First-principles data

- NaMnInCl6 (P42nm): r2SCAN+U+rVV10 EFG tensor eigenvalue Vzz for Na 0.079 ×10²¹ V/m², asymmetry parameter η of the Na EFG tensor 0.74, unsigned quadrupole coupling constant (QCC) of Na 0.200 MHz, highest Na NQR frequency 0.109 MHz, EFG tensor eigenvalue Vzz for Mn 0.90 ×10²¹ V/m², asymmetry parameter η of the Mn EFG tensor 0.70
- orthorhombic Ba2PuO3 (Cmc2_1): r2SCAN electron density-of-states effective mass 4.5 m_e, effective density of states in the conduction band at room temperature 2.4e+20 cm^-3, energy distance to the next-lowest conduction band with the same spin orientation 0.16 eV, mh* 37 m_e, hole density-of-states effective mass 18 m_e, Nv at room temperature 1.9e+21 cm^-3
- hexagonal SrMg2Cu9 (P6_3/mmc): r2SCAN ⟨q_Bader⟩(Sr) 1.31 e, ⟨q_Bader⟩(Mg) 1.54 e, ⟨q_Bader⟩(Cu) -0.49 e
- Ca3AgC (P-1): r2SCAN elastic stiffness C45 -2.1 GPa, elastic stiffness C46 -3.5 GPa, elastic stiffness C56 -5.0 GPa
- monoclinic Rb2HoTmSe4 (P2/m): r2SCAN+rVV10 electron density-of-states effective mass 1.2 m_e, effective density of states in the conduction band at room temperature 3.3e+19 cm^-3, energy offset of the second conduction band from the first 0.00 eV, mh* 0.70 m_e, hole density-of-states effective mass 1.4 m_e, Nv at room temperature 4.2e+19 cm^-3
- triclinic Mn3Se4 (P-1): r2SCAN per-atom electron population of the occupied Mn(3d) states 5.3, occupied Mn 3d band centre relative to EF -3.23 eV, per-atom electron population of the occupied Se(4p) states 4.8, occupied Se 4p band centre relative to EF -3.00 eV
- trigonal K3SrCd2Cl9 (P-3m1): r2SCAN+rVV10 shifted to the HSE06 gap refractive index at 589 nm (E ⊥ c) 1.68, c-axis refractive index at 589 nm 1.69
- monoclinic La3Pd2Zn4 (C2/m): r2SCAN shear modulus of elasticity 15.1 GPa, tensile modulus 42.1 GPa, Poisson's ratio σ 0.39, density 7.29 g/cm³, bulk modulus B 60.7 GPa, A^U 0.40
- Tl3MnPu2Se6 (C2/m): HSE06 computed band-gap energy 0.00 eV
- trigonal Cs2LiAlH6 (P-3m1): r2SCAN electron density-of-states effective mass 0.44 m_e, effective density of states in the conduction band at room temperature 7.4e+18 cm^-3, energy offset of the second conduction band from the first 1.03 eV, mh* 1.5 m_e, hole density-of-states effective mass 5.9 m_e, Nv at room temperature 3.6e+20 cm^-3
- triclinic Ba5V5O14 (P1): HSE06 computed band-gap energy 0.81 eV
- monoclinic K2MgPd2O6 (C2/m): HSE06 computed smallest direct band-gap energy Eg,dir 3.45 eV, computed E_gap with SO coupling 3.24 eV
- NaReCl6 (C2/m): r2SCAN+rVV10 E_hull 34 meV/atom, cohesive energy 3.29 eV/atom, density 3.52 g/cm³, SOC-corrected formation energy -1.160 eV/atom
- triclinic C24H20Cd2Cl2N12O2 (P-1): r2SCAN+rVV10 minimum oxygen–hydrogen bond distance d_min 0.96 angstrom, minimum carbon–hydrogen bond distance d_min 1.08 angstrom, N–N nearest-neighbor distance 1.15 angstrom, minimum carbon–nitrogen bond distance d_min 1.33 angstrom, minimum cadmium–nitrogen bond distance d_min 2.26 angstrom, minimum hydrogen–chlorine bond distance d_min 2.29 angstrom
- triclinic C3H10CuO8 (P-1): r2SCAN+rVV10 hole effective mass at 5° from the b axis 11 m_e, effective hole mass along a direction 9° from the a axis 15 m_e
- monoclinic CsThSe2Cl (P2_1/m): r2SCAN+rVV10 mean atomic volume 37.2 Å³ per atom